Simulation summary

r2SCAN+D3(BJ)-ATM+SOC run on triclinic C₄H₅Cl₃O₃ [P1̄], at 6 GPa finished: electron effective mass = 2.07 m_0